Calculated properties

formula, space group, system, method, remark, largest spin moment on one atom [μB]
triclinic BiTaO4, P-1, "C atom occupying an O lattice site (site 2 of 8), with 6.25% carbon", HSE06, doubtful: two programs disagree under PBEsol, 1.151
tetragonal Cs2RuCl2Br4, I4/mmm, -, HSE06, -, 1.455
triclinic AuCoF6, P-1, -, HSE06, -, 3.245
triclinic MgV4O10, P-1, -, EV93, -, 0.948
helvine (Be3Mn4Si3O12S), -, -, LAK, not the ground state, 4.522
MgCd2SSe2, P3m1, "Bi substituting for Se (next to 3 Cd and 3 Mg), 1 in 18", HSE12, -, 0.287
monoclinic YGaI4, C2/m, "neutral vacancy on the I sublattice (next to 2 Ga and 1 Y), 36-atom supercell", r2SCAN+rVV10, -, 0.102
tetragonal FeGaAl(110) surface, I4mm, film thickness 10.7 Å, LDA, -, 1.513
Gd2O3, Ia-3, -, r2SCAN, -, 6.750
Tl2ReCl2Br4, C2/m, "(001) surface, 11.8 Å film", r2SCAN, not the ground state, 2.028
monoclinic Mn2TiS4(010) surface, Cm, film thickness 4.8 Å, HSE12, -, 3.848
rhombohedral InFeB2O6, R-3, -, r2SCAN, not the ground state, 4.134
HfV2O6, C2/m, "(110) surface, 6.5 Å film", HSE06, -, 0.799
cubic CsRbHgTe, F-43m, "neutral Te-on-Hg antisite defect, 32-atom supercell", r2SCAN, doubtful, 0.794
monoclinic InMnF3(100) surface, C2/m, film thickness 16.2 Å, r2SCAN, not the ground state, 4.357
orthorhombic CrMnSb2O8, Cmmm, -, r2SCAN, not the ground state, 3.485